Simulation summary

When HoNiSb(110) with a HfSi(110) overlayer is calculated with r²SCAN+rVV10 with HSE06 band edges (remark: this method failed a lab check: a barrier's change between two metals on one substrate; 4f levels left out), the φBn is 0.07 eV and the φBp is 0.34 eV.
When As₂Te₃(001) with a NbRh₃(100) overlayer is calculated with r²SCAN+rVV10 with HSE06 band edges (remark: this method failed a lab check: a barrier's change between two metals on one substrate), the φBn is -0.06 eV and the φBp is 0.72 eV.